Computed values

Q: What does PBEsol on HSE06 geometries give for the scandium–fluorine complex (Sc_Mg–F_O) in rock-salt magnesium oxide (charge 0, spin 1, about Cs symmetry, nucleus: Sc with 5 O at 2.19 to 2.26 Å and 1 F at 2.34 Å, part of the defect and with the most spin) (remark: not checked against measurements; the ground state is unsure; not a gapped ground state in this method)?
A: The C_Q(⁴⁵Sc) is 9.98 MHz.

Q: What does PBEsol on HSE06 geometries give for the scandium–fluorine complex (Sc_Hf–F_O) in monoclinic hafnia (charge +1, spin 1/2, on the O site with 3 Hf at a mean 2.08 Å, about C1 symmetry, nucleus: Sc with 6 O at 2.09 to 2.21 Å and 1 F at 2.19 Å, part of the defect, 2.16 Å from the atom with the most spin) (remark: not checked against measurements)?
A: The C_Q(⁴⁵Sc) is -17.4 MHz.

Task: estimate the PBEsol on HSE06 geometries result for the scandium–boron complex (Sc_Al–B_Al) in wurtzite aluminum nitride (charge -1, spin 1/2, about C1 symmetry, nucleus: Sc with 5 N at 2.08 to 2.86 Å, part of the defect and with the most spin) (remark: not checked against measurements).
Answer: C_Q(⁴⁵Sc) -20.4 MHz

Task: estimate the r²SCAN on HSE06 geometries result for scandium incorporated on the titanium sublattice in anatase (titanium dioxide) (charge 0, spin 1/2, about C2v symmetry, nucleus: Sc with 6 O at 2.03 to 2.24 Å, part of the defect, 2.24 Å from the atom with the most spin) (remark: not checked against measurements; a lower, rearranged state exists).
Answer: C_Q(⁴⁵Sc) -12.5 MHz

Task: estimate the PBEsol on HSE06 geometries result for the carbon–scandium complex (C_i–Sc_Si) in 4H-silicon carbide (4H polytype, charge 0, spin 1/2, on the quasi-cubic site of Si, about Cs symmetry, nucleus: Sc with 6 C at 2.09 to 2.61 Å, part of the defect, 2.34 Å from the atom with the most spin) (remark: not checked against measurements).
Answer: C_Q(⁴⁵Sc) -30.2 MHz